DFT results

When a neutral Ni vacancy in Ni2B in Fm-3m (24-atom cell, B-rich) is calculated with SCAN (remark: doubtful: it includes the strain energy of another functional's geometry), the formation energy is 1.42 eV.

When La replacing Sr (La_Sr) in SrPdZnGa in R3m, No. 160 (1 of 8 replaced) is calculated with r2SCAN, the D(E) averaged from about 0.4 eV below to about 0.4 eV above E_F is 0.426 states/eV per atom.

When Pb4SnSe5 in Immm, No. 71 is calculated with r2SCAN, the unit-cell edge length a is 4.346 angstrom, the unit cell dimension b is 6.151 angstrom, the lattice parameter c is 21.75 angstrom, the volumetric mass density is 7.669 g cm⁻³, the mean nearest-neighbour distance is 3.059 angstrom and the closest atom–atom distance is 3.026 angstrom.

When ordered Ca2IrRhAl0.5Ga0.5 in C2, No. 5 is calculated with PET-MAD-S 1.6 (machine-learned potential), the E_form is -0.67 eV per atom.

We ran MACE-MPA-0 (machine-learned potential) on Pt9Li2Ag in P-3m1, No. 164 and found that its polycrystalline transverse sound velocity is 1.991 km/s and its Debye temperature from elastic constants is 269.7 K.

We ran WC on a neutral Ga vacancy (site 4 of 5) in Ba2InGa7 in P-4m2 (30-atom cell, from the pure elements) (remark: doubtful: it includes the strain energy of another functional's geometry) and found that its formation energy is 1.42 eV.

When Ba2TlPCl2 in P-6m2, No. 187 is calculated with GLLB-SC (remark: doubtful), the hole effective mass (harmonic mean over directions) is 6.371 m_0.

When the (001) facet of Hf2Sb in I4/mmm, No. 139 (d_slab = 4.7 Å) is calculated with LDA, the workfunction is 3.76 eV.

When Ni5Cu3In4 in P2/m, No. 10 is calculated with r2SCAN, the D(E) averaged from about 0.4 eV below to about 0.4 eV above E_F is 0.502 states/eV per atom.

When Pt5Ni4 in C2/m, No. 12 is calculated with PBEsol, the net magnetic moment μ is 0.46 μB/atom.

When Sb replacing Sn (Sb_Sn) in Al2SnWO8 in Cm, No. 8 (1 of 4 replaced) is calculated with HSE06, the substitutional energy is 0.97 eV.

When the (10-10) surface of Ti2ZnAl3 in P63/mmc (13.3 Å film) is calculated with r2SCAN, the workfunction is 4.17 eV.

We ran PBEsol on Sc2Ni6Ge in C2/m, No. 12 and found that its volume is 13.0 Å³/atom.

We ran r2SCAN on Ru substituting for Fe (14-fold site) in NbV4Fe5 in P4/mmm (1 in 20) (remark: doubtful) and found that its substitutional energy is -0.44 eV.

We ran PBEsol on the (11-20) surface of CdIn4P4Se in R3m (8.4 Å film) and found that its ionization potential (IP) is 5.30 eV.

We ran vdW-DF-cx on a two-dimensional (2D) nanosheet of HfTiVSe6 in Cm, No. 8 (layer count 1) and found that its workfunction is 5.62 eV.